With r2SCAN on r2SCAN+rVV10 geometries, we obtain for a surface Hf atom (bonded to 6 O, and to O of the adsorbate; 1.2 Å below the adsorbate-free surface's top heavy atom) beside intact adsorbed RuO4 on pristine (001) facet of m-HfO2 (adsorbed at a surface density of 0.95 × 10¹⁴ per cm²) (remark: the surface is metastable, as it has a lower form; a bond of the surface opens) a Bader charge of Hf (ground state) of 2.62 e and a Bader charge of Hf (with the core hole, counting its charge) of 2.76 e.

Calculations on a Hf atom (bonded to 6 O at 2.01 to 2.20 Å and 1 H at 2.30 Å; bonded to the added H; 3.0 Å into the orthorhombic Hf0.5Zr0.5O2 from the electrode's outer plane that the polarization points away from) at interstitial H (0.9 Å outside the electrode's outer plane that the polarization points away from) in a stack of orthorhombic Hf0.5Zr0.5O2 sandwiched between W(001) electrodes with 6.0 additional O atoms/nm² with r²SCAN (remark: one small model of the interface; the stack has a lower, rebuilt form) yield a Bader charge of Hf (ground state) of 2.68 e and a gain of electrons on the atom with a core hole (in the bands within about 1 eV of the Fermi level) of 0.25.

With r2SCAN on r2SCAN+rVV10 geometries, we obtain for a Hf atom (in a molecule with no bond to the surface; bonded to 3 N and 5 C) of intact adsorbed HfCp(NMe2)3 on α-cristobalite SiO2(101) surface with 2.4 OSi(CH3)3 and 2.4 OH groups per nm² (adsorbed at a surface density of 0.61 × 10¹⁴ per cm²) (remark: one of several forms of this termination) a Bader charge of Hf (ground state) of 2.27 e, a Bader charge of Hf (with the core hole, counting its charge) of 2.22 e and an adsorbate's gain of Bader electrons with the core hole (which overstates the charge transfer) of 0.06.

Calculations on a Hf atom (bonded to 6 O at 2.05 to 2.42 Å and 1 N at 2.10 Å; bonded to the added N; 3.0 Å into the amorphous HfO2 from the electrode's outer plane) at N on O's site (1.3 Å outside the electrode's outer plane) in a stack of amorphous HfO2 layer between (110)-oriented tungsten electrodes with an additional 6.2 oxygen atoms per square nanometre with r²SCAN (remark: one small model of the interface; the stack has a lower, rebuilt form) yield a Bader charge of Hf (ground state) of 2.57 e and a gain of electrons on the atom with a core hole (in the bands within about 1 eV of the Fermi level) of 0.57.